At the r²SCAN+U level, La2NiO4 (space group P42/ncm, No. 138) shows a net magnetic moment of 0.00 μB/atom.